First-principles data

HISS gives H interstitial near the interface of noncrystalline SiO2 on noncrystalline InGaZnO4 (model 2) (d = 5.0 Å from interface 1 into a-InGaZnO4, bonding: 1 O (q = +1), 2 In (q = -1)) (remark: one site in one model; one charge is only metastable; the glass itself may hold the carrier; the same calculation in HSE06 missed its lab check) a +1/-1 trap level above the valence band edge of amorphous InGaZnO4 of 3.99 eV.

hybrid DFT (HSE06) gives interstitial H near the interface of amorphous Al2O3 on amorphous InGaZnO4 (0.5 Å into the amorphous InGaZnO4 from interface 1, bonded to 1 O at charge +1, bonded to 1 Ga + 1 Zn at charge -1) (remark: one site in one model; one charge is only metastable; this method missed its lab check) a +1/0 trap level above the valence band edge of amorphous InGaZnO4 of 6.11 eV, a separation between the amorphous InGaZnO4 conduction-band edge and the +1/0 trap level, EC − Et of -3.49 eV, a +1/0 trap level above the valence band edge of amorphous Al2O3 of 5.72 eV, a separation between the amorphous Al2O3 conduction-band edge and the +1/0 trap level, EC − Et of -0.28 eV, a +1/-1 trap level above the valence band edge of amorphous InGaZnO4 of 3.98 eV and a separation between the amorphous InGaZnO4 conduction-band edge and the +1/-1 trap level, EC − Et of -1.36 eV.